DFT results

Crystal, Symmetry, Functional, Remark, Bulk modulus B [GPa]
NbCoSi, R-3m, DFT (PBEsol), -, 187
CuZr2As2, #194, HSE06 hybrid DFT, -, 131
Ir4MnLu2As3, #115, SevenNet-l3i5 (machine-learned potential), not the ground state; doubtful: it relaxed to a cell whose proportions differ from the given one's by over 8%, 150
SbInO3, #62, DFT (PBEsol), -, 125
In2CdGeAs4, #121, MACE-MPA-0 (machine-learned potential), -, 52
ZrTl6, Fm-3m, PET-MAD-S 1.6 (machine-learned potential), -, 47
KLaSSe, R3m, MACE-MPA-0 (machine-learned potential), -, 32
Pt2CuZn, Cmmm, DFT (PBEsol), -, 215
Fe3Co3Pt2Ni2, Pm, EAM (force field), doubtful: it relaxed to a cell whose proportions differ from the given one's by over 8%, 209
NiPdPtFe5, #74, MACE-MPA-0 (machine-learned potential), -, 164
Ca4SbS2Cl, #139, HSE06 hybrid DFT, -, 45
MgTi3Ni4, R-3m, DFT (PBEsol), -, 147